{"compound": "tetragonal Pd₉GaSb₂", "space_group": "P4/mmm", "method": "r²SCAN", "ρλ along the worst axis [×10⁻¹⁶ Ω m²]": 34.1}
{"compound": "orthorhombic FeRhIr₃B₃", "space_group": "Pmmm", "method": "r²SCAN", "ρλ along the worst axis [×10⁻¹⁶ Ω m²]": 547}
{"compound": "tetragonal LaAuZn₃", "space_group": "I4mm", "method": "r²SCAN", "ρλ along the worst axis [×10⁻¹⁶ Ω m²]": 16.2}
{"compound": "orthorhombic SrNi₆Sn₆", "space_group": "Immm", "method": "r²SCAN", "ρλ along the worst axis [×10⁻¹⁶ Ω m²]": 24.5}